YPd$_2$O$_4$ (I4$_1$/a), r2SCAN structure by r²SCAN + Boltzmann transport with a constant mean free path (remark: this method missed its lab check; the mean Hall coefficient's sign depends on the scattering that is assumed; so anisotropic that a polycrystal's value can lie far from the mean; numerically unsure, as it hardly conducts in one direction) => ordinary Hall coefficient R$_0$ at 295 K in a weak field parallel to a (negative for electron-like carriers) 4.62 ×10⁻¹⁰ m³/C, ordinary Hall coefficient R$_0$ in the low-field limit (T = 295 K, H ∥ c, negative for electrons) 0.401 ×10⁻¹⁰ m³/C, 295 K ordinary Hall coeff. (low field, avg. over directions, − for electrons, + for holes) 3.21 ×10⁻¹⁰ m³/C
Ba$_3$Rh$_4$Ge$_{16}$ (I4/mmm), r2SCAN structure by r²SCAN with spin–orbit coupling + Boltzmann transport with a constant mean free path (remark: the same calculation in r2SCAN missed its lab check) => ordinary Hall coefficient R$_0$ at 295 K in a weak field parallel to a (negative for electron-like carriers) 1.35 ×10⁻¹⁰ m³/C, ordinary Hall coefficient R$_0$ in the low-field limit (T = 295 K, H ∥ c, negative for electrons) 1.11 ×10⁻¹⁰ m³/C, 295 K ordinary Hall coeff. (low field, avg. over directions, − for electrons, + for holes) 1.27 ×10⁻¹⁰ m³/C
LaCoGe3 (I4mm), r2SCAN structure by LAK + Boltzmann transport with a constant mean free path (remark: the same calculation in r2SCAN missed its lab check) => ordinary Hall coefficient R$_0$ at 295 K in a weak field parallel to a (negative for electron-like carriers) 0.419 ×10⁻¹⁰ m³/C, ordinary Hall coefficient R$_0$ in the low-field limit (T = 295 K, H ∥ c, negative for electrons) 1.04 ×10⁻¹⁰ m³/C, 295 K ordinary Hall coeff. (low field, avg. over directions, − for electrons, + for holes) 0.626 ×10⁻¹⁰ m³/C
AlB2-type yttrium diboride, r2SCAN structure by r²SCAN + Boltzmann transport with a constant mean free path (remark: this method missed its lab check; the mean Hall coefficient's sign depends on the scattering that is assumed) => ordinary Hall coefficient R$_0$ at 295 K in a weak field parallel to a (negative for electron-like carriers) 0.946 ×10⁻¹⁰ m³/C, ordinary Hall coefficient R$_0$ in the low-field limit (T = 295 K, H ∥ c, negative for electrons) -0.521 ×10⁻¹⁰ m³/C, 295 K ordinary Hall coeff. (low field, avg. over directions, − for electrons, + for holes) 0.457 ×10⁻¹⁰ m³/C
CaNiGa$_2$ (Cmcm), r2SCAN structure, axes a < c < b by r²SCAN with spin–orbit coupling + Boltzmann transport with a constant mean free path (remark: the same calculation in r2SCAN missed its lab check) => ordinary Hall coefficient R$_0$ at 295 K in a weak field parallel to a (negative for electron-like carriers) -0.314 ×10⁻¹⁰ m³/C, weak-field ordinary Hall coefficient at 295 K with the magnetic field along the b axis 2.71 ×10⁻¹⁰ m³/C, ordinary Hall coefficient R$_0$ in the low-field limit (T = 295 K, H ∥ c, negative for electrons) -1.02 ×10⁻¹⁰ m³/C, 295 K ordinary Hall coeff. (low field, avg. over directions, − for electrons, + for holes) 0.457 ×10⁻¹⁰ m³/C
YPtP (P-6m2), r2SCAN structure by HSE06 + Boltzmann transport with a constant relaxation time (remark: the same calculation in r2SCAN missed its lab check on Hall coefficients for a constant mean free path; a component's sign depends on the scattering that is assumed) => ordinary Hall coefficient R$_0$ at 295 K in a weak field parallel to a (negative for electron-like carriers) -0.027 ×10⁻¹⁰ m³/C, ordinary Hall coefficient R$_0$ in the low-field limit (T = 295 K, H ∥ c, negative for electrons) 16.2 ×10⁻¹⁰ m³/C, 295 K ordinary Hall coeff. (low field, avg. over directions, − for electrons, + for holes) 5.38 ×10⁻¹⁰ m³/C
Ca2Os3B5 (C2), r2SCAN structure, axes b < c < a by HSE06 + Boltzmann transport with a constant mean free path (remark: the same calculation in r2SCAN missed its lab check; the mean Hall coefficient's sign depends on the scattering that is assumed) => 295 K ordinary Hall coeff. (low field, avg. over directions, − for electrons, + for holes) -1.06 ×10⁻¹⁰ m³/C
InBi (indium bismuthide) (P4/nmm) by PBEsol + Boltzmann transport with electron-phonon scattering (remark: the same calculation in r2SCAN missed its lab check on Hall coefficients for a constant mean free path; without dispersion, so weakly bound layers or chains may lie too far apart; the functionals disagree on the Hall coefficient's sign) => ordinary Hall coefficient R$_0$ at 295 K in a weak field parallel to a (negative for electron-like carriers) 3.82 ×10⁻¹⁰ m³/C, ordinary Hall coefficient R$_0$ in the low-field limit (T = 295 K, H ∥ c, negative for electrons) -1.89 ×10⁻¹⁰ m³/C, 295 K ordinary Hall coeff. (low field, avg. over directions, − for electrons, + for holes) 1.92 ×10⁻¹⁰ m³/C, μ$_{Hall}$ (295 K, e-ph scattering only, from direction-averaged quantities) 6.9 cm²/(V s)
SrCd$_2$Ge$_2$ (I4/mmm), r2SCAN structure by r²SCAN + Boltzmann transport with a constant relaxation time (remark: this method missed its lab check on Hall coefficients for a constant mean free path; the mean Hall coefficient's sign depends on the scattering that is assumed) => ordinary Hall coefficient R$_0$ at 295 K in a weak field parallel to a (negative for electron-like carriers) 9.28 ×10⁻¹⁰ m³/C, ordinary Hall coefficient R$_0$ in the low-field limit (T = 295 K, H ∥ c, negative for electrons) 4.24 ×10⁻¹⁰ m³/C, 295 K ordinary Hall coeff. (low field, avg. over directions, − for electrons, + for holes) 7.60 ×10⁻¹⁰ m³/C
Cu$_2$Al$_3$ (P-3m1), r2SCAN structure by r²SCAN + Boltzmann transport with a constant relaxation time (remark: this method missed its lab check on Hall coefficients for a constant mean free path) => ordinary Hall coefficient R$_0$ at 295 K in a weak field parallel to a (negative for electron-like carriers) 2.09 ×10⁻¹⁰ m³/C, ordinary Hall coefficient R$_0$ in the low-field limit (T = 295 K, H ∥ c, negative for electrons) 1.70 ×10⁻¹⁰ m³/C, 295 K ordinary Hall coeff. (low field, avg. over directions, − for electrons, + for holes) 1.96 ×10⁻¹⁰ m³/C
Mn5Si3-type Zr$_5$Si$_3$ (P6$_3$/mcm), r2SCAN structure by r²SCAN with spin–orbit coupling + Boltzmann transport with a constant mean free path (remark: the same calculation in r2SCAN missed its lab check; a component's sign depends on the scattering that is assumed) => ordinary Hall coefficient R$_0$ at 295 K in a weak field parallel to a (negative for electron-like carriers) -1.23 ×10⁻¹⁰ m³/C, ordinary Hall coefficient R$_0$ in the low-field limit (T = 295 K, H ∥ c, negative for electrons) 3.28 ×10⁻¹⁰ m³/C, 295 K ordinary Hall coeff. (low field, avg. over directions, − for electrons, + for holes) 0.272 ×10⁻¹⁰ m³/C
Zr$_5$Sn$_3$N (P6$_3$/mcm), r2SCAN structure by PBEsol + Boltzmann transport with a constant mean free path (remark: the same calculation in r2SCAN missed its lab check) => ordinary Hall coefficient R$_0$ at 295 K in a weak field parallel to a (negative for electron-like carriers) 5.33 ×10⁻¹⁰ m³/C, ordinary Hall coefficient R$_0$ in the low-field limit (T = 295 K, H ∥ c, negative for electrons) 5.63 ×10⁻¹⁰ m³/C, 295 K ordinary Hall coeff. (low field, avg. over directions, − for electrons, + for holes) 5.43 ×10⁻¹⁰ m³/C